Calculated properties

formula; space group; theory; result
triclinic ordered In0.8Al0.2P0.4As0.6; P1; HISS; "calculated largest spacing between adjacent energy levels near the Fermi level 1.479 eV; calculated energy of the lowest unoccupied state relative to the highest occupied state 1.479 eV"
monoclinic Sc3Ni4P4; C2/m; PBEsol; density of states N(E) averaged over approximately EF ± 0.4 eV 0.364 states/eV per atom